{"formula": "sodium zirconium selenide Na2ZrSe3", "sg": "C2/m", "case": "(010) face, 12.0 Å thick layer", "xc": "r²SCAN", "calculated band gap [eV]": 1.33}
{"formula": "Al7As3Sb4", "sg": "R3m", "case": "neutral Sb vacancy (site 3 of 4), 42-atom cell, from the pure elements", "xc": "PBEsol+D3(BJ)", "remark": "doubtful: it includes the strain energy of another functional's geometry", "defect formation energy [eV]": 3.18}